Simulation summary

[PBE0-D3(BJ)//ωB97X-D3(BJ)] gas-phase dissociative electron attachment e⁻ + thd → (CH3)3CCCHC(O)C(CH3)3 + O⁻, parent molecule: the neutral radical of the 2,2,6,6-tetramethyl-3,5-heptanedionato ligand (remark: not checked against measurements): thermochemical threshold energy at 0 K = 3.95 eV
[r2SCAN+rVV10//rev-vdW-DF2] transfer of the cyclic CCHCHCHCH ligand from adsorbed Mo(cyclo[CCHCHCHCH])(CH2CHCH2)(CO)2 to the Mo(111) surface, giving Mo(CH2CHCH2)(CO)2* and cyclo[CCHCHCHCH]* (remark: this method puts whole depositions too far uphill): reaction energy (each species adsorbed separately) = -1.05 eV
[LAK on r2SCAN geometries] amorphous phase of In-Ga-Zn-O with 1:1:4 cation stoichiometry, O atom (bonded to 1 Ga and 2 Zn; 2.98 Å from the defect) at an O vacancy (charge +2; the missing O was bonded to 1 Ga and 3 Zn; nearest metals Zn at 1.8 Å, Zn at 2.3 Å, Zn at 2.3 Å, Ga at 2.3 Å and Ga at 3.2 Å) (remark: such values missed their lab check; a learned potential made the glass; includes a lasting rearrangement of the glass): quadrupole coupling C_Q of ¹⁷O = 3.96 MHz
[optB88-vdW//r2SCAN+rVV10] amorphous TiO2 with 4.1 OH per nm², reaction O-H* + MoO2Cl2 → O-MoO2Cl* + HCl at a full inhibitor layer of butanethiol (bound by BuSH + OH* → C4H9S* + H2O; 2.7 per nm²), less one molecule per cell,, 1.46 nm² cell (remark: not checked against measurements; one patch of a glass that a learned potential made): transition-state energy (relative to the separated reactants) = -0.32 eV, activation barrier (from the adsorbed state) = 1.14 eV, shift of the transition-state energy by the inhibitor (inhibited less uninhibited surface, each at its best site) = 0.46 eV, reaction energy (from the separated reactants to the adsorbed products) = -0.61 eV, reaction energy (from the separated reactants to the separated products) = -0.34 eV
[r2SCAN+rVV10] tetragonal HfO2 (P42/nmc), clamped to the polar phase's (101) plane at +1% biaxial strain, in its own lowest orientation (remark: this method missed its lab check; functionals disagree widely): mean static permittivity (at fixed strain) = 80.3, static permittivity normal to the film (at fixed strain, with its fourfold axis at about 45° to the film's normal) = 62.7, lowest principal static permittivity (at fixed strain) = 16.6, middle principal static permittivity (at fixed strain) = 106.3, highest principal static permittivity (at fixed strain) = 118.0
[DFT-r2SCAN] NiAl [Pm-3m], Co migration by the vacancy mechanism, on Al's site, paired with a vacancy of Al (remark: this method missed its lab check; an upper bound): activation energy of diffusion at a fixed vacancy concentration = 2.20 eV
[r2SCAN ΔSCF] diamond cubic Si [Fd-3m, cubic], fluorine–zinc complex (F_i–Zn_Si), charge -1, atom: Zn with 1 F at 2.06 Å and 3 Si at 2.31 to 2.33 Å, part of the defect (remark: such values missed their lab check, which had only other elements; one k-point can split like atoms by about 0.3 eV): core-level Zn 2p binding-energy shift (relative to Zn on Si's site at charge -2) = 0.58 eV, initial-state part of the Zn 2p shift (relative to Zn on Si's site at charge -2) = 0.12 eV, final-state (screening) part of the Zn 2p shift (relative to Zn on Si's site at charge -2) = 0.46 eV
[B3LYP-D4/C-PCM with no outer waters] neutral complex [Zr(C2H4NO2)(OH)3(H2O)] in water, distorted octahedral, singlet, ligand bound by 1 O on N and 1 carbonyl O, protonated at amide N; ligand, in any protonation state: acetohydroxamate: bond length from Zr to the ligand's O on N = 2.156 Å, bond length from Zr to the ligand's carbonyl O = 2.256 Å, shortest bond length from Zr to hydroxide = 2.008 Å, longest bond length from Zr to hydroxide = 2.015 Å, bond length from Zr to water = 2.399 Å